Calculated properties

According to rVV10, the Zn_i^0 defect in ZnSbI (Cmcm) (30-atom cell, from the pure elements) has an energy of formation of 1.09 eV.